Simulation summary

Ac<sub>2</sub>MnNiO<sub>6</sub> (R-3), transition: Curie | r2SCAN+U linear response | linear-response magnon bandwidth W: 265 meV
Al<sub>2</sub>Ca<sub>4</sub>Cu<sub>3</sub>Nd<sub>4</sub>O<sub>16</sub> (I4/mmm) | r2SCAN linear response | linear-response magnon bandwidth W: 644 meV | Weiss temperature from linear-response exchange parameters: -308 K | linear-response magnon speed: 192.0 km s⁻¹ | mean-field T_N from linear-response exchange constants: 481 K